Simulation summary

r²SCAN+U run on Ba4SrFeSb2O12 in Aea2 finished: magnetic moment = 0.0 μB/atom
r²SCAN's bands fitted to HSE06's (with spin-orbit coupling) run on tetragonal ordered ZnGe0.5Si0.5N2 in I-4, tetragonal, temperature: 600, bands: hse06, doping: 21 finished: band gap of the bands used, in HSE06 with spin-orbit coupling, negative for an overlap = 4.00 eV
hybrid DFT (HSE06) run on orthorhombic Fe3O3Se2Sr2 in Pbam, orthorhombic finished: calculated band gap = 3.2 eV
HSEsol run on cubic Ag3As6Ge2Sn3 in I-43m, cubic finished: calculated least direct gap = 1.27 eV, calculated band gap with spin-orbit coupling = 1.24 eV, density = 6.39 g/cm³, energy above competing phases = 33 meV/atom
DFT (r2SCAN) run on triclinic Ac3Be4NdO10 in P1, triclinic, (112) surface finished: surface energy = 1.3 J/m2
DFT (r2SCAN) run on orthorhombic La2O2S in Amm2, orthorhombic finished: magnetic moment = 0.0 μB/atom
r²SCAN+rVV10 run on rhombohedral ordered Ga0.5Al0.5Sb in R3m, rhombohedral, (11-20) surface finished: surface energy = 0.7 J/m2
r²SCAN+rVV10 run on monoclinic BiCs3Te3 in C2/c, monoclinic finished: volume = 49 Å³/atom
DFT (r2SCAN) run on tetragonal Ir2Sb2Sr in P4/nmm, tetragonal finished: calculated band gap = 0.0 eV
DFT (r2SCAN) run on hexagonal Pt3Ti5 in P6_3/mcm, hexagonal finished: shear modulus = 73 GPa, Young's modulus = 192 GPa
hybrid DFT (HSE06) run on orthorhombic CaMgMn2O4 in Cmmm, orthorhombic finished: calculated least direct gap = 3.91 eV
DFT (r2SCAN) run on wurtzite LaN in P63mc finished: calculated band gap = 1.4 eV
DFT-PBEsol run on orthorhombic VW in Cmmm, orthorhombic finished: shear modulus = 81 GPa, Young's modulus = 220 GPa
DFT (r2SCAN) run on orthorhombic As3SSc4 in Cmmm, orthorhombic finished: volume = 20 Å³/atom
hybrid DFT (HSE06) run on monoclinic B5Be6CsNa2O15 in C2, monoclinic finished: calculated least direct gap = 6.19 eV
r²SCAN+rVV10 run on rhombohedral MgNb2O4 in R3m, rhombohedral finished: calculated band gap = 0.8 eV